Simulation summary

Calculations on the (100) surface of YZnAsO (space group P4/nmm) (4.0 Å film) with DFT (PBE) yield an ionization potential of 4.24 eV.

Calculations on the hexagonal TaW₂N₃(101̄0) surface (space group P6̄2m, hexagonal) (8.6 Å thick film) with DFT (PBEsol) (remark: doubtful) yield a density of states within about 0.2 eV of the Fermi level of 0.405 states/eV per atom.